DFT results

At the a collision-limit estimate on ωB97M(2)//PBE0-D3(BJ) level, the gas-phase reaction Mo(CO)3 → Mo(CO)2 + CO (remark: not checked against measurements) shows a log10 of an upper bound on the high-pressure rate constant in s⁻¹ at 200 °C of -9.3, a log10 of an upper bound on the high-pressure rate constant in s⁻¹ at 300 °C of -4.4 and a log10 of an upper bound on the high-pressure rate constant in s⁻¹ at 400 °C of -0.9. At the a collision-limit estimate on CCSD(T)//PBE0-D3(BJ) level, the gas-phase reaction SnCl3(OCH2CF3) → SnCl3 + OCH2CF3 (remark: not checked against measurements) shows a log10 of an upper bound on the high-pressure rate constant in s⁻¹ at 200 °C of -15.4, a log10 of an upper bound on the high-pressure rate constant in s⁻¹ at 300 °C of -9.2 and a log10 of an upper bound on the high-pressure rate constant in s⁻¹ at 400 °C of -4.8. According to a collision-limit estimate on CCSD(T)//PBE0-D3(BJ), the gas-phase reaction Ge(NMe2)3(OH) → Ge(NMe2)2(OH) + NMe2 (remark: not checked against measurements) has a log10 of an upper bound on the high-pressure rate constant in s⁻¹ at 200 °C of -15.0, a log10 of an upper bound on the high-pressure rate constant in s⁻¹ at 300 °C of -8.8 and a log10 of an upper bound on the high-pressure rate constant in s⁻¹ at 400 °C of -4.5. At the a collision-limit estimate on ωB97M-V//PBE0-D3(BJ) level, the gas-phase reaction SiMe3(OMe) → SiMe3 + OMe (remark: not checked against measurements) shows a log10 of an upper bound on the high-pressure rate constant in s⁻¹ at 200 °C of -35.6, a log10 of an upper bound on the high-pressure rate constant in s⁻¹ at 300 °C of -26.2 and a log10 of an upper bound on the high-pressure rate constant in s⁻¹ at 400 °C of -19.5. At the a collision-limit estimate on PBE0-D3(BJ) level, the gas-phase reaction Te(iBu)2 → Te(iBu) + iBu (remark: not checked against measurements) shows a log10 of an upper bound on the high-pressure rate constant in s⁻¹ at 200 °C of -3.5, a log10 of an upper bound on the high-pressure rate constant in s⁻¹ at 300 °C of 0.7 and a log10 of an upper bound on the high-pressure rate constant in s⁻¹ at 400 °C of 3.7. At the a collision-limit estimate on r2SCAN-D4//PBE0-D3(BJ) level, the gas-phase reaction ReI(CO)5 → ReI(CO)4 + CO (remark: not checked against measurements) shows a log10 of an upper bound on the high-pressure rate constant in s⁻¹ at 200 °C of 2.7, a log10 of an upper bound on the high-pressure rate constant in s⁻¹ at 300 °C of 5.4 and a log10 of an upper bound on the high-pressure rate constant in s⁻¹ at 400 °C of 7.3. According to a collision-limit estimate on ωB97M(2)//PBE0-D3(BJ), the gas-phase reaction BMe2(OEt) → BMe(OEt) + Me (remark: not checked against measurements) has a log10 of an upper bound on the high-pressure rate constant in s⁻¹ at 200 °C of -28.8, a log10 of an upper bound on the high-pressure rate constant in s⁻¹ at 300 °C of -20.5 and a log10 of an upper bound on the high-pressure rate constant in s⁻¹ at 400 °C of -14.6. At the a collision-limit estimate on r2SCAN-D4//PBE0-D3(BJ) level, the gas-phase reaction Li(allyl) → Li + allyl (remark: not checked against measurements) shows a log10 of an upper bound on the high-pressure rate constant in s⁻¹ at 200 °C of -5.1, a log10 of an upper bound on the high-pressure rate constant in s⁻¹ at 300 °C of -1.4 and a log10 of an upper bound on the high-pressure rate constant in s⁻¹ at 400 °C of 1.2. According to a collision-limit estimate on PBE0-D3(BJ), the gas-phase reaction SeCl(NiPr2) → SeCl + NiPr2 (remark: not checked against measurements) has a log10 of an upper bound on the high-pressure rate constant in s⁻¹ at 200 °C of -5.7, a log10 of an upper bound on the high-pressure rate constant in s⁻¹ at 300 °C of -1.4 and a log10 of an upper bound on the high-pressure rate constant in s⁻¹ at 400 °C of 1.6. At the a collision-limit estimate on CCSD(T)//PBE0-D3(BJ) level, the gas-phase reaction TiF(OH)3 → Ti(OH)3 + F (remark: not checked against measurements) shows a log10 of an upper bound on the high-pressure rate constant in s⁻¹ at 200 °C of -44.5, a log10 of an upper bound on the high-pressure rate constant in s⁻¹ at 300 °C of -33.8 and a log10 of an upper bound on the high-pressure rate constant in s⁻¹ at 400 °C of -26.2. According to a collision-limit estimate on r2SCAN-D4//PBE0-D3(BJ), the gas-phase reaction [AlH2I]2 → 2 AlH2I (remark: not checked against measurements) has a log10 of an upper bound on the high-pressure rate constant in s⁻¹ at 200 °C of 3.5, a log10 of an upper bound on the high-pressure rate constant in s⁻¹ at 300 °C of 6.2 and a log10 of an upper bound on the high-pressure rate constant in s⁻¹ at 400 °C of 8.0. According to a collision-limit estimate on PBE0-D3(BJ), the gas-phase reaction AlMe3(CO) → AlMe3 + CO (remark: not checked against measurements; at the collision or kT/h limit) has a log10 of an upper bound on the high-pressure rate constant in s⁻¹ at 200 °C of 13.0. According to a collision-limit estimate on ωB97M-V//PBE0-D3(BJ), the gas-phase reaction CdBr2 → CdBr + Br (remark: not checked against measurements) has a log10 of an upper bound on the high-pressure rate constant in s⁻¹ at 200 °C of -19.6, a log10 of an upper bound on the high-pressure rate constant in s⁻¹ at 300 °C of -13.2 and a log10 of an upper bound on the high-pressure rate constant in s⁻¹ at 400 °C of -8.7. According to a collision-limit estimate on ωB97M-V//PBE0-D3(BJ), the gas-phase reaction [AlMe2(OEt)]2 → 2 AlMe2(OEt) (remark: not checked against measurements) has a log10 of an upper bound on the high-pressure rate constant in s⁻¹ at 200 °C of -6.1, a log10 of an upper bound on the high-pressure rate constant in s⁻¹ at 300 °C of -1.4 and a log10 of an upper bound on the high-pressure rate constant in s⁻¹ at 400 °C of 1.9. At the a collision-limit estimate on r2SCAN-D4//PBE0-D3(BJ) level, the gas-phase reaction TiCl2(NMe2)2 → TiCl(NMe2)2 + Cl (remark: not checked against measurements) shows a log10 of an upper bound on the high-pressure rate constant in s⁻¹ at 200 °C of -33.8, a log10 of an upper bound on the high-pressure rate constant in s⁻¹ at 300 °C of -25.0 and a log10 of an upper bound on the high-pressure rate constant in s⁻¹ at 400 °C of -18.7. At the a collision-limit estimate on ωB97M(2)//PBE0-D3(BJ) level, the gas-phase reaction GeH3(NH2) → GeH3 + NH2 (remark: not checked against measurements) shows a log10 of an upper bound on the high-pressure rate constant in s⁻¹ at 200 °C of -21.4, a log10 of an upper bound on the high-pressure rate constant in s⁻¹ at 300 °C of -14.6 and a log10 of an upper bound on the high-pressure rate constant in s⁻¹ at 400 °C of -9.8. According to a collision-limit estimate on PBE0-D3(BJ), the gas-phase reaction GeCl(NMe2)3 → Ge(NMe2)3 + Cl (remark: not checked against measurements) has a log10 of an upper bound on the high-pressure rate constant in s⁻¹ at 200 °C of -27.8, a log10 of an upper bound on the high-pressure rate constant in s⁻¹ at 300 °C of -20.0 and a log10 of an upper bound on the high-pressure rate constant in s⁻¹ at 400 °C of -14.5. According to a collision-limit estimate on PBE0-D3(BJ), the gas-phase reaction AlCl2(SH) → AlCl2 + SH (remark: not checked against measurements) has a log10 of an upper bound on the high-pressure rate constant in s⁻¹ at 200 °C of -24.3, a log10 of an upper bound on the high-pressure rate constant in s⁻¹ at 300 °C of -17.0 and a log10 of an upper bound on the high-pressure rate constant in s⁻¹ at 400 °C of -11.9. According to a collision-limit estimate on r2SCAN-D4//PBE0-D3(BJ), the gas-phase reaction POCl3 → PCl3 + O (remark: not checked against measurements) has a log10 of an upper bound on the high-pressure rate constant in s⁻¹ at 200 °C of -39.8, a log10 of an upper bound on the high-pressure rate constant in s⁻¹ at 300 °C of -29.8 and a log10 of an upper bound on the high-pressure rate constant in s⁻¹ at 400 °C of -22.7. According to a collision-limit estimate on ωB97M(2)//PBE0-D3(BJ), the gas-phase reaction AlH → Al + H (remark: not checked against measurements) has a log10 of an upper bound on the high-pressure rate constant in s⁻¹ at 200 °C of -18.0, a log10 of an upper bound on the high-pressure rate constant in s⁻¹ at 300 °C of -12.2 and a log10 of an upper bound on the high-pressure rate constant in s⁻¹ at 400 °C of -8.0. According to a collision-limit estimate on PBE0-D3(BJ), the gas-phase reaction Ga(NH2)(NMe2)2 → Ga(NH2)(NMe2) + NMe2 (remark: not checked against measurements) has a log10 of an upper bound on the high-pressure rate constant in s⁻¹ at 200 °C of -12.4, a log10 of an upper bound on the high-pressure rate constant in s⁻¹ at 300 °C of -6.7 and a log10 of an upper bound on the high-pressure rate constant in s⁻¹ at 400 °C of -2.8. According to a collision-limit estimate on PBE0-D3(BJ), the gas-phase reaction AlH2Ph → AlH2 + Ph (remark: not checked against measurements) has a log10 of an upper bound on the high-pressure rate constant in s⁻¹ at 200 °C of -22.7, a log10 of an upper bound on the high-pressure rate constant in s⁻¹ at 300 °C of -15.6 and a log10 of an upper bound on the high-pressure rate constant in s⁻¹ at 400 °C of -10.6. At the a collision-limit estimate on CCSD(T)//PBE0-D3(BJ) level, the gas-phase reaction [ZnH(SMe)]2 → 2 ZnH(SMe) (remark: not checked against measurements) shows a log10 of an upper bound on the high-pressure rate constant in s⁻¹ at 200 °C of 5.3, a log10 of an upper bound on the high-pressure rate constant in s⁻¹ at 300 °C of 7.6 and a log10 of an upper bound on the high-pressure rate constant in s⁻¹ at 400 °C of 9.3. At the a collision-limit estimate on ωB97M(2)//PBE0-D3(BJ) level, the gas-phase reaction Ta(iBu)Cl4 → TaCl4 + iBu (remark: not checked against measurements) shows a log10 of an upper bound on the high-pressure rate constant in s⁻¹ at 200 °C of -4.9, a log10 of an upper bound on the high-pressure rate constant in s⁻¹ at 300 °C of -0.5 and a log10 of an upper bound on the high-pressure rate constant in s⁻¹ at 400 °C of 2.5. According to a collision-limit estimate on CCSD(T)//PBE0-D3(BJ), the gas-phase reaction Zr(OMe)4(thf) → Zr(OMe)4 + THF (thf: tetrahydrofuran) (remark: not checked against measurements) has a log10 of an upper bound on the high-pressure rate constant in s⁻¹ at 200 °C of 12.1. At the a collision-limit estimate on CCSD(T)//PBE0-D3(BJ) level, the gas-phase reaction IrCp(CO)(NCMe) → IrCp(CO) + MeCN (NCMe: acetonitrile) (remark: not checked against measurements; a ground state's spin is unsure) shows a log10 of an upper bound on the high-pressure rate constant in s⁻¹ at 200 °C of 0.3, a log10 of an upper bound on the high-pressure rate constant in s⁻¹ at 300 °C of 3.4 and a log10 of an upper bound on the high-pressure rate constant in s⁻¹ at 400 °C of 5.6. At the a collision-limit estimate on ωB97M(2)//PBE0-D3(BJ) level, the gas-phase reaction V(OSiMe3)4 → V(OSiMe3)3 + OSiMe3 (remark: not checked against measurements) shows a log10 of an upper bound on the high-pressure rate constant in s⁻¹ at 200 °C of -24.9, a log10 of an upper bound on the high-pressure rate constant in s⁻¹ at 300 °C of -16.7 and a log10 of an upper bound on the high-pressure rate constant in s⁻¹ at 400 °C of -11.0. At the a collision-limit estimate on ωB97M-V//PBE0-D3(BJ) level, the gas-phase reaction SnCl3(OEt) → SnCl2(OEt) + Cl (remark: not checked against measurements) shows a log10 of an upper bound on the high-pressure rate constant in s⁻¹ at 200 °C of -21.8, a log10 of an upper bound on the high-pressure rate constant in s⁻¹ at 300 °C of -15.0 and a log10 of an upper bound on the high-pressure rate constant in s⁻¹ at 400 °C of -10.2. At the a collision-limit estimate on r2SCAN-D4//PBE0-D3(BJ) level, the gas-phase reaction Sc(C5Me5)3 → Sc(C5Me5)2 + C5Me5 (remark: not checked against measurements; at the collision or kT/h limit) shows a log10 of an upper bound on the high-pressure rate constant in s⁻¹ at 300 °C of 13.1 and a log10 of an upper bound on the high-pressure rate constant in s⁻¹ at 400 °C of 13.1. At the a collision-limit estimate on CCSD(T)//PBE0-D3(BJ) level, the gas-phase reaction WOCl4(NH2Me) → WOCl4 + MeNH2 (remark: not checked against measurements) shows a log10 of an upper bound on the high-pressure rate constant in s⁻¹ at 200 °C of 6.1, a log10 of an upper bound on the high-pressure rate constant in s⁻¹ at 300 °C of 8.1 and a log10 of an upper bound on the high-pressure rate constant in s⁻¹ at 400 °C of 9.6. At the a collision-limit estimate on ωB97M-V//PBE0-D3(BJ) level, the gas-phase reaction SeCl(NCO) → SeCl + NCO (remark: not checked against measurements) shows a log10 of an upper bound on the high-pressure rate constant in s⁻¹ at 200 °C of -9.4, a log10 of an upper bound on the high-pressure rate constant in s⁻¹ at 300 °C of -4.8 and a log10 of an upper bound on the high-pressure rate constant in s⁻¹ at 400 °C of -1.6. At the a collision-limit estimate on CCSD(T)//PBE0-D3(BJ) level, the gas-phase reaction InH2(NEtMe) → InH(NEtMe) + H (remark: not checked against measurements) shows a log10 of an upper bound on the high-pressure rate constant in s⁻¹ at 200 °C of -16.5, a log10 of an upper bound on the high-pressure rate constant in s⁻¹ at 300 °C of -10.7 and a log10 of an upper bound on the high-pressure rate constant in s⁻¹ at 400 °C of -6.7.